Q: What does rev-vdW-DF2 give for the band of the Si-O stretch of O bonded to In and Si (one mode per cell) at the reacting site before the step In-O-H* + HfCl4 → In-O-HfCl3* + HCl (earlier: InMe3 binds at O-H and loses Me as CH4, then H2O replaces the grafted group's Me with OH, releasing CH4 (twice)) on hydroxylated α-cristobalite SiO2(101) (single silanols, 4.9 OH/nm²) (1.6 nm² per periodic cell) (remark: such values missed their lab check in r2SCAN+rVV10)?
A: The band position (harmonic approximation) is 1008 cm⁻¹.